Simulation summary

Task: estimate the HSE12s result for a (0001)-oriented ZrTi2Ni9 surface (space group R-3m, no. 166) (slab thickness = 6.2 Å).
Answer: workfunction 4.82 eV

Q: What does PBEsol give for a (110)-oriented ScV2 surface (space group I4/mmm, no. 139) (slab thickness = 9.0 Å)?
A: The workfunction is 4.03 eV.

Task: estimate the PBEsol result for a (010)-oriented Ca2AgGaN surface (space group P21/m, no. 11) (slab thickness = 7.2 Å).
Answer: workfunction 2.83 eV

Task: estimate the r2SCAN result for a 2D slab of OsTlOCl4 (space group C2/m, no. 12) (1-layer-thick film) (remark: doubtful).
Answer: workfunction 6.64 eV

Q: What does r2SCAN give for a (100)-oriented SrAg4 surface (space group I4/mmm, no. 139) (slab thickness = 8.6 Å)?
A: The workfunction is 3.31 eV.

Q: What does PBEsol give for a (100)-oriented CaCu2O3 surface (space group Pmmn, no. 59) (slab thickness = 6.1 Å)?
A: The workfunction is 4.00 eV.

Task: estimate the r2SCAN result for a (100)-oriented V2Pd surface (space group P4/nmm, no. 129) (slab thickness = 7.4 Å) (remark: doubtful).
Answer: workfunction 3.96 eV

Q: What does rev-vdW-DF2 give for a (10-10)-oriented Sc2Ir3Ga surface (space group P-3m1, no. 164) (slab thickness = 7.6 Å)?
A: The workfunction is 4.29 eV.

Q: What does optB88-vdW give for the (100) surface of La5PSe4 (space group I4/mmm) (8.5 Å film)?
A: The workfunction is 2.77 eV.

Task: estimate the r2SCAN+SOC result for a (10-10)-oriented Sc3PtGa5 surface (space group P-62m, no. 189) (slab thickness = 11.4 Å).
Answer: workfunction 3.80 eV

Q: What does HSEsol give for the (311) surface of L12 Pt3Ag (space group Pm-3m) (7.1 Å film)?
A: The workfunction is 5.35 eV.

Task: estimate the r2SCAN result for a (100)-oriented SrAg3Ga surface (space group I4mm, no. 107) (slab thickness = 4.7 Å).
Answer: workfunction 3.42 eV